Simulation summary

At the r²SCAN on HSE06 geometries level, Re on Si's site in diamond cubic Si (Fd-3m) (charge 0, spin 1/2, about D2d symmetry, nucleus: Re with 4 Si at 2.37 Å, part of the defect and with the most spin) (remark: a mean over unlike nuclei or directions) shows a net spin within the atom's Voronoi cell of 0.781 electrons. According to r²SCAN on HSE06 geometries, an interstitial H atom next to a C monovacancy (H_{i}–V_{C}) in 4H-silicon carbide (4H polytype, charge 0, spin 1/2, on the quasi-cubic site of C, about Cs symmetry, nucleus: Si with 4 C at 1.88 to 1.91 Å, 6.25 Å from the atom with the most spin) has a net spin within the atom's Voronoi cell of 0.014 electrons.